Q: What does SevenNet-0 (machine-learned potential) give for Mg5Rh6Si (010) in Cmmm, #65 (19.3 Å slab)?
A: The surface energy per unit area is 1.76 J m⁻².

Q: What does HSEsol+SOC give for MgZrCo2 (110) in Fm-3m, #225 (6.5 Å slab) (remark: doubtful: it includes the strain energy of another functional's geometry)?
A: The surface energy per unit area is 2.44 J m⁻².

Q: What does WC give for Cs4TeHI (100) in I4mm, #107 (11.3 Å slab) (remark: doubtful: it includes the strain energy of another functional's geometry)?
A: The surface energy per unit area is 0.19 J m⁻².

Q: What does HISS give for Y3ZnGa3Ge2 (10-10) in P-62m, #189 (6.1 Å slab) (remark: doubtful: it includes the strain energy of another functional's geometry)?
A: The surface energy per unit area is 1.04 J m⁻².

Task: estimate the PBEsol result for Ir3Zn (11-20) in P-6m2, #187 (5.4 Å slab).
Answer: surface energy per unit area 2.87 J m⁻²

Q: What does PBEsol+SOC give for LiUN2 (001) in I4_1/amd, #141 (16.5 Å slab) (remark: doubtful)?
A: The surface energy per unit area is 0.90 J m⁻².

Task: estimate the r2SCAN+D3(BJ)-ATM result for the (110) surface of Sc3BiTe2 in I4/mmm (8.8 Å film).
Answer: surface energy per unit area 0.54 J m⁻²

Q: What does PBEsol give for ordered Ba0.5Ca0.5 (100) in P4/nmm, #129 (14.0 Å slab)?
A: The surface energy per unit area is 0.44 J m⁻².

Q: What does r2SCAN give for V2AlN (11-20) in R-3m, #166 (7.1 Å slab)?
A: The surface energy per unit area is 2.28 J m⁻².

Task: estimate the PBEsol result for Nb3B4 (010) in Immm, #71 (4.9 Å slab).
Answer: surface energy per unit area 4.02 J m⁻²

Task: estimate the r2SCAN+rVV10 result for Ti2Pt3Zn (100) in C2/m, #12 (8.2 Å slab) (remark: doubtful: it includes the strain energy of another functional's geometry).
Answer: surface energy per unit area 2.25 J m⁻²

Q: What does HISS+SOC give for the (100) surface of Ca2PtO4 in Pbam (5.7 Å film) (remark: doubtful: it includes the strain energy of another functional's geometry)?
A: The surface energy per unit area is 2.05 J m⁻².

Q: What does r2SCAN+SOC give for AlB2-type ThSi2 (10-11) (10.7 Å slab)?
A: The surface energy per unit area is 0.96 J m⁻².

Q: What does r2SCAN give for Sc4Pt2Ag (0001) in R-3m, #166 (14.8 Å slab)?
A: The surface energy per unit area is 1.10 J m⁻².

Task: estimate the r2SCAN+rVV10 result for IrNiCu2 (110) in P4mm, #99 (9.2 Å slab).
Answer: surface energy per unit area 2.71 J m⁻²

Task: estimate the PBEsol result for FeB (100) in Cmcm, #63 (8.5 Å slab).
Answer: surface energy per unit area 3.65 J m⁻²

Q: What does HSE06 give for BaAu (100) in Pnma, #62 (4.1 Å slab) (remark: doubtful: it includes the strain energy of another functional's geometry)?
A: The surface energy per unit area is 0.53 J m⁻².

Q: What does GAM give for Ru2Rh2NiAl5 (110) in P4mm, #99 (6.3 Å slab) (remark: doubtful: it includes the strain energy of another functional's geometry)?
A: The surface energy per unit area is 2.50 J m⁻².

Q: What does vdW-DF2 give for LuPtSn (10-10) in P-62m, #189 (12.8 Å slab) (remark: doubtful: it includes the strain energy of another functional's geometry)?
A: The surface energy per unit area is 0.86 J m⁻².

Task: estimate the PBEsol result for Ti2TaNi2Al5 (101) in P4/mbm, #127 (5.3 Å slab).
Answer: surface energy per unit area 2.13 J m⁻²

Q: What does PBEsol give for Pb2CdSe2Te (010) in Immm, #71 (6.1 Å slab)?
A: The surface energy per unit area is 0.17 J m⁻².

Q: What does SevenNet-l3i5 (machine-learned potential) give for Ba2InO4 (100) in I4/mmm, #139 (10.5 Å slab)?
A: The surface energy per unit area is 0.63 J m⁻².

Task: estimate the HISS+SOC result for the (11-20) surface of Ta2RuCoSi2 in R-3m (7.8 Å film) (remark: doubtful: it includes the strain energy of another functional's geometry).
Answer: surface energy per unit area 2.18 J m⁻²

Task: estimate the HSE06 result for MnPt2Cu6 (001) in C2/m, #12 (11.1 Å slab) (remark: not the ground state; doubtful: it includes the strain energy of another functional's geometry).
Answer: surface energy per unit area 1.48 J m⁻²